formula; space group; functional; ΔHf [eV per atom]; experimental value
β-quartz GeO2; P6222; DFT (PBE); -1.56; GeO2 (phase not stated): formation enthalpy = -580 kJ/mol (298 K)
Nb3AsP2; C2; PET-OMAD-S (machine-learned potential); -0.98; -